Task: estimate the RPBE on r2SCAN geometries result for silicon impurity atoms dissolved in platinum dialuminide (PtAl2) [Fm-3m] (Δμi ≤ 0 and vacancy E_f ≥ 0 as the only bounds on the rich limits, no limits from other compounds) (remark: the same calculation in r2SCAN missed its lab check).
Answer: activation energy for Al-vacancy-mediated diffusion at equilibrium under Pt-rich conditions, referenced to the most stable site 2.02 eV and equilibrium activation energy Q for diffusion via Al vacancies in the Al-rich limit, measured from its lowest-energy site 4.46 eV